* a-HfO2 (6.7 OH/nm²), reaction Si2H6 → SiH2(SiH3)* + H*, 1.19 nm² cell: HSE06-D3(BJ)//r2SCAN+rVV10 (remark: r2SCAN+rVV10 missed its lab check on barriers; a lower path may exist; one patch of a glass that a learned potential made; other bonds change too; the saddle may be that of another motion) activation barrier from the adsorbed state 0.88 eV, TS energy relative to separated reactants 0.09 eV